We ran Ziman's formula (on r²SCAN's electron-phonon coupling, with PBEsol's spin-orbit correction) on Sc3P2Te [P63/mmc] and found that its relative increase in electron-phonon resistivity with temperature at 300 K in r²SCAN (spin-orbit correction included, if any) is 0.401 % per K.
We ran r²SCAN, from the Fermi surface on Y<sub>2</sub>Ge<sub>5</sub> [Pmmn, orthorhombic] and found that its average plasma frequency ω<sub>p</sub> is 4.89 eV.
We ran hybrid DFT (HSE06) on chalcopyrite MgSnAs<sub>2</sub> and found that its calculated direct gap E<sub>g</sub>^dir is 1.24 eV.
We ran DFT (r2SCAN) on BaPdGe<sub>2</sub>(001) surface [Pmmn, orthorhombic] and found that its specific surface energy is 0.50 J m⁻².
We ran hybrid DFT (HSE06) on Sr3Nb2O8 [R-3m] and found that its calculated direct gap E<sub>g</sub>^dir is 5.86 eV.
When Y<sub>3</sub>Co<sub>4</sub> [Immm, orthorhombic] is calculated with DFT (r2SCAN), the maximum local magnetic moment is 1.54 μ_B, the saturation magnetization is 0.00 T, the absolute value of the spin polarization at E<sub>F</sub> is 0.00 % and the FM stabilisation energy against the most favourable competing order is -49 meV per magnetic atom.
When Ba<sub>3</sub>Al<sub>3</sub>N<sub>5</sub> [P-1, triclinic] is calculated with DFT (r2SCAN), the electronic dielectric constant is 5.68, the frequency of the lowest Γ-point optical mode is 59 cm^-1, the highest Γ-point phonon frequency including LO–TO splitting is 766 cm^-1 and the average frequency of the IR-active modes is 121 cm^-1.
We ran DFT (r2SCAN) on CeIrAl<sub>4</sub>Si<sub>2</sub>(101) surface [P4/mmm, tetragonal] and found that its specific surface energy is 1.31 J m⁻².